gas-phase reaction Ca(Me-amd)2 → Ca(Me-amd) + Me-amd, Me-amd: N,N'-dimethylacetamidinato
functional: PBE0-D3(BJ)
d$_{min}$(Ca-N) to the leaving ligand in the reactant: 2.320 Å
longest Ca-N contact to the leaving ligand before dissociation, in the reactant: 2.323 Å
Σ(Wiberg-Mayer bond orders) to the leaving ligand: 0.38
Q$_{Bader}$(L), L = leaving ligand, reactant geometry: -0.80 e
electronic dissociation energy to unrelaxed fragments: 435 kJ mol⁻¹